First-principles data

compound  space group  system  functional  c [angstrom]  density [g/cm^3]  average nearest-neighbor distance [angstrom]  shortest center-to-vertex distance in the As coordination polyhedron [angstrom]  maximum first-shell bond length around arsenic [angstrom]  mean transverse normal strain [%]
Sr2PdLiAs2  P-6m2  -1% uniaxial strain along [010]  DFT (r2SCAN)  8.662  5.162  2.758  2.499  2.513  0.278